DFT results

LC-ωPBE-D3(BJ)/SMD//B3LYP-D4 run on cleavage of the Si–O bond by aqueous HF2⁻ in the Si(OSiH3)2(OCH3)-OSiH3 cluster model of SiO2, associative pathway, 3 additional explicit waters, etchant concentration 1 mol/L (remark: this method missed its lab check; the change with temperature is unreliable) finished: base-10 logarithm of the per-bond Eyring rate in s⁻¹ at 80 °C and an etchant concentration of 1 mol L⁻¹ = 1.2
ωB97M-V/C-PCM//B3LYP-D4 run on water attack on the SiN_x model cluster Si(NHSiH3)2(NH2)-NH2 in the aqueous phase with rupture of the Si–N bond, 3 additional explicit water molecules, pure water, associative mechanism (remark: this method missed its lab check; the change with temperature is unreliable; ωB97M-V's Si-N barriers are far below those from measured etch rates) finished: log₁₀(k_TST/s⁻¹) per bond (pure H₂O, 80 °C) = -1.1, log₁₀(k_TST/s⁻¹) per bond (pure H₂O, 160 °C) = -0.1
LC-ωPBE-D3(BJ)/SMD//B3LYP-D4 run on In–O bond scission in In(OH)F(H2O)-OIn(OH)2(H2O), a molecular model of In2O3, via acidic hydrolysis with H3O⁺ in water, hydrolytic pathway, 1 M etchant, 3 added explicit waters (remark: this method missed its lab check; the change with temperature is unreliable; the metal has fewer neighbors than in many solids, so may react far more easily than its film; the metal may hold too few waters; ωB97M-V's barriers on metals are below measured ones; forms with a further bridge, which can be much lower, were left out) finished: base-10 logarithm of the per-bond Eyring rate in s⁻¹ at 80 °C and an etchant concentration of 1 mol L⁻¹ = 4.6, base-10 logarithm of the per-bond Eyring rate in s⁻¹ at 160 °C and an etchant concentration of 1 mol L⁻¹ = 5.9
DLPNO-CCSD(T)/CBS//B3LYP-D4 plus ωB97M-V/SMD solvation run on Si-H cleavage by HF2⁻(aq) in Si(SiH3)3-H (cluster model for Si), associative pathway, 3 additional explicit waters, etchant concentration 1 mol/L (remark: this method missed its lab check; the change with temperature is unreliable) finished: base-10 logarithm of the per-bond Eyring rate in s⁻¹ at 80 °C and an etchant concentration of 1 mol L⁻¹ = -2.4
r2SCAN-D4/SMD//B3LYP-D4 run on aqueous-phase reaction of F⁻ with Si(OH)3-SiH2OH (Si cluster model) that breaks the Si-Si bond, associative pathway, 3 additional explicit waters, etchant concentration 1 mol/L (remark: this method missed its lab check; the change with temperature is unreliable; a lower path may exist) finished: base-10 logarithm of the per-bond Eyring rate in s⁻¹ at 80 °C and an etchant concentration of 1 mol L⁻¹ = 2.7
r2SCAN-D4/SMD//B3LYP-D4 run on wet-etch step in which HF and H3O⁺ in water jointly break the Ta-O bond of the Ta2O5 cluster model TaO(OH)2-OTaO(OH)2, 3 additional explicit water molecules, 1 M preassociated etchant, incoming ligand binds to the metal first (remark: this method missed its lab check; the change with temperature is unreliable; the metal has fewer neighbors than in many solids, so may react far more easily than its film; the metal may hold too few waters; ωB97M-V's barriers on metals are below measured ones; forms with a further bridge, which can be much lower, were left out) finished: log10 of the pseudo-first-order Eyring rate constant per bond in s⁻¹ at 80 °C and 1 mol/L preassociated etchant = 2.8
ωB97M-V/C-PCM//B3LYP-D4 run on oxidation of the germanium model compound Ge(GeH3)(OH)2–GeH3 at its Ge–Ge bond by the ClO⁻ anion in water, reactants plus 3 explicit H2O, etchant conc. 1 M, multistep oxidative route (remark: this method missed its lab check; the change with temperature is unreliable; ωB97M-V's barriers for Ge and SiGe are far above those from measured etch rates) finished: base-10 logarithm of the per-bond Eyring rate in s⁻¹ at 80 °C and an etchant concentration of 1 mol L⁻¹ = 0.5
ωB97M-V/C-PCM//B3LYP-D4 run on Si-Si bond cleavage in SiH2(SiH3)-SiH3 (a cluster model of silicon) by H3PO4 in aqueous solution, 3 extra explicit H2O, [etchant] = 1 M, direct route, no adduct (remark: this method missed its lab check; the change with temperature is unreliable) finished: base-10 logarithm of the per-bond Eyring rate in s⁻¹ at 80 °C and an etchant concentration of 1 mol L⁻¹ = -9.2, base-10 logarithm of the per-bond Eyring rate in s⁻¹ at 160 °C and an etchant concentration of 1 mol L⁻¹ = -6.9